Simulation summary

Task: estimate the HSE06-D3(BJ)//r2SCAN+rVV10 result for the etch reaction LaCl3(s) + 2 Hdmae(g) → LaCl(dmae)2(g) + 2 HCl(g) (dmae = 2-dimethylaminoethoxide) of LaCl3 in its bulk form (P63/m) (remark: only r2SCAN+rVV10 has a lab check's verdict).
Answer: overall ΔE per removed atom 3.62 eV